When V2CSe2 (P-3m1) is calculated with r2SCAN+rVV10, the net magnetization is 0.0 Bohr magnetons per atom.

When Na2UPuS4 (P2/m) is calculated with r2SCAN, the enthalpy of formation is -1.9 eV atom⁻¹.